alpha-quartz silicon(IV) oxide [P3$_2$21], Al–Na defect pair (Al$_\text{Si}$–Na$_\text{i}$), defect charge +1, electron spin 1/2, point symmetry ~C1
functional: r2SCAN on HSE06 geometries
remark: HSE06, which gave the structure, may spread the hole too far
sum of Al atomic spin populations: -0.01 electrons
sum of Na atomic spin populations: 0.00 electrons
sum of O atomic spin populations: 1.03 electrons
sum of Si atomic spin populations: -0.01 electrons